Simulation summary

According to LAK + Boltzmann transport with a constant mean free path, Ru₉Zn₇Sb₈ [Fm3̄m, No. 225] (r2SCAN structure) (remark: the same calculation in r2SCAN missed its lab check; the mean Hall coefficient's sign depends on the scattering that is assumed) has an ordinary low-field Hall coefficient RH at 295 K (negative for electrons) of 0.749 ×10⁻¹⁰ m³/C.
According to HSE06//r2SCAN+rVV10, Br-substituted a-InGaZnO₄ (initially bare, 0.9 O nm⁻² replaced, 2 Br for each) (1.16 nm² cell) (remark: one patch of a glass that a learned potential made) has a vacuum level shift relative to the unmodified surface, referenced to the electrostatic potential deep in the slab of 0.13 eV.
At the DFT-HSE06 level, a Rh interstitial in m-hafnium(IV) oxide (net spin 1 μB at charge 0 and 0 μB at charge -1) (remark: one charge is never the lowest (negative U); the host also self-traps holes; such energies were too low in their lab check) shows a vertical PL energy, valence band hole captured by the defect at q = -1 of 2.83 eV.
At the r2SCAN+rVV10 level, the band of the twist of NH2 bonded to Hf and Si (one mode per cell) at the reacting site after the step N-H* + Hf(NMe2)4 → N-Hf(NMe2)3* + HNMe2 on β-Si₃N₄(0001) surface terminated with 6.0 NH₂ and 6.0 NH per nm² (1.5 nm² cell) (remark: such values missed their lab check in r2SCAN+rVV10; the product may have lower forms) shows an ω_harm of 943 1/cm.
According to HISS + transition-state theory with r2SCAN prefactors, V_O defect in amorphous In-Ga-Zn oxide, In/Ga/Zn = 2/1/1 (mean over samples) (remark: a learned potential made the glass; not checked against measurements) has a log₁₀ Dq (cm² s⁻¹), q = +2, at 100 °C of -20.0, a log₁₀ Dq (cm² s⁻¹), q = +2, at 200 °C of -16.1, a log₁₀ Dq (cm² s⁻¹), q = +2, at 300 °C of -13.5 and a log₁₀ Dq (cm² s⁻¹), q = +2, at 400 °C of -11.7.
According to PBEsol + defect scattering theory, a substitutional Sn atom in elemental ruthenium [P6₃/mmc, No. 194] has a Δρ0,avg/c in the dilute limit of 7.95 μΩ cm per at.%.
At the r2SCAN+rVV10 level, benzotriazole adsorbed on bare Mo(110) (coverage 0.89 per nm², intact) shows a Q_Bader(adsorbate), net of -1.73 e and a change in work function on adsorption (ΔΦ) of -0.93 eV.
According to r2SCAN molecular dynamics, the recoil ejection of CuF from the surface of clean Cu(111) + 9.1 F/nm² (kick along the outward normal to the group CuF as a whole with ligands that it shared with its neighbours, which has 9 Cu-Cu, 1 Cu-F and 2 F-Cu bonds to the surface and whose Cu lies 1.33 Å below the highest atom, 0.66 nm² cell at 0 K, one trajectory after a recoil of 6.213 eV) (remark: may be off, as the trajectory didn't conserve energy well) has a CuF restoring force (t = 14.7 fs) of 2.44 eV/Å, a CuF restoring force (t = 29.21 fs) of 1.93 eV/Å, a CuF restoring force (t = 46.89 fs) of 1.42 eV/Å, a CuF restoring force (t = 64.09 fs) of 1.48 eV/Å, a CuF restoring force (t = 85.97 fs) of 1.16 eV/Å and a CuF restoring force (t = 112.09 fs) of 0.63 eV/Å.
According to HSE06 on r2SCAN+rVV10 geometries, a free-standing (001) film of 6 cation layers cut from polar orthorhombic (Pca21) ZrO2 (polar axis c, with 1 × (O replaced by 2 F) on each face per 27 Å² cell, faces named by its polarization as cut) (remark: not checked against measurements; the film left that phase as it relaxed, and what it became depends on the search; the k-mesh can miss a band edge) has an ionization energy at the positive polar face of 8.91 eV, an E_vac − E_VBM at the negative polar surface of 8.91 eV, an electron affinity χ of the positively poled surface of 3.58 eV, an electron affinity of the negative polar surface of 3.58 eV and a computed band-gap energy (counting any surface states) of 5.3 eV.
At the RPBE//rev-vdW-DF2 level, surface-bound AlBr₂I on aluminum-terminated Al₃Ti(110) (remark: the same calculation in rev-vdW-DF2 missed its lab check) shows an adsorption energy E_ads (negative = bound) of -1.31 eV and a formation energy referenced to solid Al and gas-phase HBr, HI and H₂ of -4.14 eV.
According to transition-state theory on HSE06-D3(BJ)//r2SCAN+rVV10, the reaction Br* + H* → HBr(g) (recombinative desorption) at the two atoms of one dimer (Ge-Br and Ge-H) on otherwise H-covered Si(001)-2×1 (2.36 nm² cell) (remark: r2SCAN+rVV10 missed its lab check on barriers; the products lie above the transition state; the saddle may be that of another motion) has a log10[k(400 °C)/s⁻¹] of -0.8, a log10[k(600 °C)/s⁻¹] of 2.7, a log10[k(800 °C)/s⁻¹] of 4.9 and a log10[k(1000 °C)/s⁻¹] of 6.3.
At the DFT-r2SCAN level, a Nb substitutional on Si in alpha-quartz silicon(IV) oxide shows a Bader charge on Nb for defect charge state q = +1 of 2.86 e, a Bader charge on Nb for defect charge state q = 0 of 2.45 e, a Bader charge on Nb for defect charge state q = -1 of 2.56 e and a Bader charge on Nb for defect charge state q = -2 of 2.30 e.
According to DFT-HSE06, a Ca substitutional on Ga in gallium mononitride has a nearest-neighbor Ca-N distance (charge state +1) of 2.22 Å, a Ca displacement from the ideal lattice site, charge state +1 of 0.13 Å, a nearest-neighbor Ca-N distance (charge state 0) of 2.19 Å, a Ca displacement from the ideal lattice site, charge state 0 of 0.14 Å, a nearest-neighbor Ca-N distance (charge state -1) of 2.18 Å and a Ca displacement from the ideal lattice site, charge state -1 of 0.02 Å.
At the optB88-vdW//rev-vdW-DF2 level, the reaction BN* → B* + N* on Al-terminated RuAl(100) (remark: not checked against measurements) shows an energy change of the surface reaction, each species adsorbed on its own of 1.44 eV.
At the rev-vdW-DF2 level, the elementary step WF₆* + SiCl₃* → WF₅* + SiCl₃F* on Si-terminated tetragonal WSi₂(112) (remark: a much lower path may exist; further bonds break past the saddle) shows a W-F bond length in the transition state (breaking bond) of 1.91 Å, a transition-state F–Si distance for the bond being formed of 3.21 Å, an absolute value of the transition-state imaginary frequency, frozen slab of 39 1/cm, a Bader charge on the adsorbate in the transition state (net) of -0.87 e and a ZPE correction to the forward barrier of 0.01 eV.
According to LC-ωPBE-D3(BJ)/SMD//B3LYP-D4, Si–N bond cleavage in Si(NH₂)₂(OH)-NHSiH₃ (silicon nitride cluster model) via acid hydrolysis with aqueous H₃O⁺ (3 further explicit waters, etchant at 1 mol/L, associative path) (remark: this method missed its lab check) has a relative free energy ΔG of the adduct INT3 at 25 °C with the separated reactants as reference of -29.3 kJ/mol, a ΔG(isolated reactants → TS4 with 2 H transfers) at 25 °C of -15.9 kJ/mol, a ΔG_IM4 relative to the sum of the isolated reactants (adduct, T = 25 °C) of -77.1 kJ/mol, a G_rel of the 5th TS (Si-N bond scission, T = 25 °C, referenced to separated reactants) of -50.4 kJ/mol and a relative free energy of the product complex (PC) at 25 °C, with the sum of the isolated reactants set to zero of -103.3 kJ/mol.
According to rev-vdW-DF2, the reaction star-C4* → CCC* + C* on Rh(111) (star-C4: three bare carbon atoms around a fourth) has a C–C separation in the transition state of the bond undergoing scission of 2.17 Å, an absolute value of the transition-state imaginary frequency, frozen slab of 358 1/cm, a Bader charge on the adsorbate in the transition state (net) of -1.00 e and a ZPE correction to the forward barrier of -0.06 eV.
According to PBE0-D3(BJ), gaseous PMe2(SiMe3) has a permanent electric dipole moment of 1.37 D, an E_HOMO of -6.09 eV, a computed E_LUMO − E_HOMO of 5.81 eV, a vibrational zero-point energy of 491.1 kJ/mol, a molar entropy under standard conditions of pressure, 298 K of 453 J/(mol K) and a harmonic frequency of the strongest IR band of 856 1/cm.
At the transition-state theory on rev-vdW-DF2//r2SCAN+rVV10 (no better than guessing on published processes) level, the initial uptake of bis(ethylbenzene)molybdenum after the inhibitor acetic acid (100 Pa; a layer with a one-molecule gap in each cell wherever it stays) on bare TiN(100) versus amorphous SiO₂ with 4.1 OH per nm² (precursor at 10 Pa) (remark: this method missed its lab check on sticking probabilities; first steps on ideal surfaces, not a film's selectivity; one patch of a glass that a learned potential made; the slab has a lower form; this approach missed its lab check on selectivity; uptake on SiO2 is rough; uptake on TiN(100) is rough) shows a decimal log of the ratio of uptake rates on TiN(100) and on SiO₂ at 150 °C of -9.1.
At the optB88-vdW//rev-vdW-DF2 level, the reaction Ru(CH3C(CH)C(CH2)CH3)(CO)3* → Ru(CO)3* + CH3C(CH)C(CH2)CH3* on Ru/Si-terminated CsCl-type RuSi(110) (remark: this method puts whole depositions too far uphill) shows an energy change of the surface reaction, each species adsorbed on its own of -0.34 eV.
According to DFT-r2SCAN, Al-site Si at the commensurate RuAl(110)/TiN(111) heterointerface, Ti-terminated on the TiN side (one solute atom per 1.64 nm², matched at 13:21 surface cells, rotated by 11.3°, TiN strained by 1.7% and -1.2%) (remark: not checked against measurements; an idealized interface, with no sites tried inside the TiN) has a segregation energy at the most stable site, relative to a substitutional site in bulk RuAl (negative = favorable segregation) of -0.27 eV.
According to rev-vdW-DF2, the band of the C-H stretch of CH3 bonded to Si (one mode per cell) at the reacting site after the step SiMe3(NMe2) → SiMe3* + NMe2* on clean α-Al₂O₃(0001) surface (1.4 nm² cell) (remark: such values missed their lab check in r2SCAN+rVV10; the product may have lower forms) has an ω_harm of 3019 1/cm.
At the CCSD(T)//ωB97X-D3(BJ) level, the gas-phase dissociative electron attachment e⁻ + BeMe2 → BeMe⁻ + CH3 (remark: not checked against measurements) shows an Eth (thermochemical, 0 K) of 3.33 eV.
According to RPBE, silver at the coincidence-lattice interface of molybdenum (110) with the aluminum-terminated (0001) face of α-phase Al₂O₃ (one solute atom per 0.77 nm², matched at 11:4 surface cells, rotated by 7.1°, Al2O3 strained by 2.4% and -3.9%) (remark: the same calculation in r2SCAN missed its lab check; an idealized interface, with no sites tried inside the Al2O3; the cell's two interfaces act on each other across the thin layer) has a Rice-Wang strengthening energy per solute atom (positive = strengthening, negative = embrittling), solute remaining on the Mo surface of -1.48 eV.